Computed values

Iodine on the selenium site ($\mathrm{I_{Se}}$) in KAcSeTe [R3m, no. 160] (1 out of 7) was studied in HSE06+SOC (remark: doubtful: the moment doesn't fit the electron count, so bands are partly filled on this k-mesh), where its calculated widest gap near the Fermi level equals 2.164 eV, its net spin moment of the cell equals 0.784 μB and its largest spin moment on one atom equals 0.036 μB.
Within r²SCAN+rVV10, the (100) surface of Sr2MnO3Cl [P4/nmm] (7.7 Å film) (remark: doubtful: it includes the strain energy of another functional's geometry) is found to have a surface energy of 1.0 J/m².